With vdW-DF-C09, we obtain for tetragonal PtTa2 (I4/mmm, no. 139) a density of states within about 0.2 eV of the Fermi level of 0.961 states/eV per atom and a mean Fermi velocity of 3.921 10⁵ m/s.